Computed values

BaSr7Cu4Co4O24 in Cm | r2SCAN+U | avg. Bader vol. (Ba): 19.4 Å³ | avg. Bader vol. (Sr): 15.0 Å³ | avg. Bader vol. (Cu): 7.1 Å³ | avg. Bader vol. (Co): 6.7 Å³ | avg. Bader vol. (O): 11.5 Å³
RhNbTe5 in #63 | r2SCAN+rVV10 | avg. Bader vol. (Rh): 17.6 Å³ | avg. Bader vol. (Nb): 14.6 Å³ | avg. Bader vol. (Te): 31.5 Å³
Y4GeTe2Se in #10 | r2SCAN+rVV10 | avg. Bader vol. (Y): 16.6 Å³ | avg. Bader vol. (Ge): 35.0 Å³ | avg. Bader vol. (Te): 40.1 Å³ | avg. Bader vol. (Se): 32.6 Å³
Nb4Eu5O15 in #164 | DFT (r2SCAN) | avg. Bader vol. (Eu): 17.3 Å³ | avg. Bader vol. (Nb): 9.0 Å³ | avg. Bader vol. (O): 12.8 Å³